r2SCAN+rVV10 predicts that monoclinic Mg₂HgTe₃ (space group Cc, no. 9) has a formation energy of -0.73 eV/atom.
derived from HSE06, and from the study of doping limits (r2SCAN, against HSE06's band edges) gives tetragonal NaLi₄Mg₄Zn₆Al₅Te₂₀ (space group I4̄, no. 82) an energy span from the hole-doping limit to the electron-doping limit of 0.68 eV.
DFT (r2SCAN) gives tetragonal Ba₃SnO₅ (space group P4/mmm, no. 123) a modulus of rigidity (G) of 52 GPa and a modulus of elasticity of 132 GPa.
DFT (r2SCAN) gives the (01-12) surface of Pd3B2 (space group R-3c) a surface energy per unit area of 1.33 J/m².
DFT (r2SCAN) predicts that tetragonal PbAu₈In₇Se₁₆ (space group P4̄, no. 81) has a modulus of rigidity (G) of 7 GPa and a modulus of elasticity of 20 GPa.
DFT (r2SCAN) gives Nb14BeAl6C7 (space group P63/m) a formation energy of -0.55 eV/atom.
DFT (PBEsol) gives orthorhombic LiLaNi (space group Pnma, no. 62) a magnetic moment of 0.00 μB/atom.
DFT (r2SCAN) predicts that orthorhombic LaY₃Hf₃N₈ (space group Cmc2₁, no. 36) has a magnetic moment of 0.00 μB/atom.
r2SCAN, against HSE06's band edges gives interstitial H in AgCu2TaTe4 (space group P-42m) a donor transition level below the conduction band minimum of 1.23 eV, an EA − EV of 0.91 eV, a deepest defect transition level, from the nearer of the VBM and CBM of 0.82 eV and a formation energy of H_i⁺ at the VBM of 1.36 eV.
r2SCAN+rVV10 gives a (112)-oriented tetragonal Nb₃Au₂ surface (space group I4/mmm, no. 139) a workfunction of 4.41 eV.
r2SCAN+rVV10 predicts that BaIr5Al5 (space group P4/nmm) has a mass density of 11.30 g/cm^3, a cohesive energy per atom of 6.26 eV/atom and a total DOS at the Fermi energy of 0.189 per eV per atom.
DFT (r2SCAN) predicts that HfSe (space group P-6m2) has an incompressibility of 136 GPa.
GW (G0W0 from r2SCAN) gives Cu16GeB16Se15S16 (space group P1) (start: r²SCAN) a computed E_gap of 0.77 eV.
DFT (r2SCAN) gives a (110)-oriented cubic PaCo₂Al surface (space group Fm3̄m, no. 225) (remark: perhaps lowered by a distortion) a surface energy per unit area of 1.47 J/m².
r2SCAN+rVV10 gives Mo2TcSi (space group P42/mmc) a formation energy of -0.29 eV/atom.
DFT (r2SCAN) predicts that La3Tl (space group Pm-3m) has an incompressibility of 36 GPa.
DFT (PBEsol) predicts that MgRhAl (space group I4mm) has a magnetic moment of 0.00 μB/atom.
DFT-LDA gives the (01-11) surface of IrPd11Au4Sn10Sb6 (space group P-3m1) a surface energy per unit area of 1.03 J/m².
DFT (r2SCAN) gives a (001)-oriented monoclinic La₆Ac₂O₁₀NF surface (space group P2/m, no. 10) a depth of the valence band maximum below the vacuum level in semilocal DFT of 3.92 eV and a χ (semilocal DFT) of 1.19 eV.
r2SCAN+U gives rhombohedral K₂Ni₂C₆O₁₅ (space group R3̄c, no. 167) a mass density of 2.56 g/cm^3 and a decomposition energy ΔEd (compound minus competing phases) of 67 meV per atom.
DFT (r2SCAN) gives triclinic AlCrVO₇ (space group P1̄, no. 2) a mass density of 3.16 g/cm^3, a decomposition energy ΔEd (compound minus competing phases) of -11 meV per atom and a cohesive energy per atom of 5.57 eV/atom.
DFT (r2SCAN) predicts that cubic Al₁₂Si (space group Im3̄, no. 204) has a modulus of rigidity (G) of 31 GPa and a modulus of elasticity of 82 GPa.
r2SCAN+rVV10 gives monoclinic RbAg(OH)₄ (space group C2/m, no. 12) a modulus of rigidity (G) of 12 GPa and a modulus of elasticity of 33 GPa.
r2SCAN+rVV10 predicts that the (001) surface of Ta3Se2 (space group I4/mmm) has a surface energy per unit area of 0.25 J/m².